Simulation summary

tetragonal Ca2 O1 Sc2 Sn2 (I4/mmm); DFT-r2SCAN; reflectance dip wavelength 550 nm; dip reflectance 37 %
orthorhombic H6 N2 Ni1 O6 V2 (Pnma); r2SCAN+U; shortest N–H distance 1.02 Å; shortest V–O distance 1.64 Å; shortest Ni–N distance 2.06 Å
tetragonal Fe5 Ti4 Zr1 (P4/mmm); DFT-r2SCAN; 4d-projected local density of states at the Fermi level per eV per zirconium atom 0.40; 3d-projected local density of states at the Fermi level per eV per titanium atom 0.40; 3d-projected local density of states at the Fermi level per eV per iron atom 0.69
Co3TeI7 (P1); r2SCAN+U+rVV10; net magnetization 0.00 μ_B/atom